HSEsol predicts that Y<sub>3</sub>Ge<sub>2</sub> in R-3m, no. 166 has a calculated E<sub>gap</sub> of 0.00 eV.

r2SCAN+D3(BJ) gives Sr2CdMoO6 in I4/m a lowest optical phonon frequency at Γ (imaginary shown as negative) of -77.64 cm-1, a relative permittivity ε<sub>r</sub> (electronic contribution, averaged over directions) of 4.722, a directionally averaged long-wavelength refractive index of 2.173 and an extraordinary minus ordinary refractive index of 0.001.

PET-OMAD-S (machine-learned potential) predicts that η-AuSn<sub>4</sub> in Ccce, no. 68 has a lowest optical phonon frequency at Γ (imaginary shown as negative) of 33.67 cm-1.

DSH gives Ba3Sb2O8 in R-3m a calculated min. direct gap of 6.460 eV.

DFT-PBEsol predicts that Sc<sub>2</sub>Co<sub>3</sub>Ir<sub>3</sub>B<sub>4</sub> in Cmmm, no. 65 has a DOS near E<sub>F</sub> (about ±0.4 eV) of 0.510 states/eV per atom, an arithmetic mean of the Voigt and Reuss shear moduli of 127.5 GPa, a polycrystalline Young's modulus (Hill) of 328.1 GPa, a maximum phonon frequency at Γ (simulation cell) of 813.4 cm-1, a Voigt-Reuss-Hill Poisson ratio ν<sub>VRH</sub> of 0.287 and a speed of sound (longitudinal, polycrystalline) of 6.310 km/s.

DFT-PBEsol predicts that CuPt<sub>2</sub>Zn in I-4m2, no. 119 has a DOS near E<sub>F</sub> (about ±0.2 eV) of 0.640 states/eV per atom, a mean carrier speed at the Fermi energy of 4.147 10⁵ m/s, an arithmetic mean of the Voigt and Reuss shear moduli of 43.86 GPa, a polycrystalline Young's modulus (Hill) of 123.0 GPa, an elastic constant C<sub>11</sub> of 234.4 GPa and an elastic constant C<sub>12</sub> of 195.2 GPa.

r2SCAN+D4 predicts that Mg<sub>6</sub>In<sub>2</sub>N in Fm-3m, no. 225 has a DOS near E<sub>F</sub> (about ±0.2 eV) of 0.421 states/eV per atom.

r2SCAN+D3(BJ) gives tetragonal YNbO4 in I41/a (+1.5% uniaxial strain along [001]) a strain energy E<sub>s</sub> of 1.650 meV atom⁻¹ and a uniaxial tensile stress (negative in compression) of 2.845 GPa.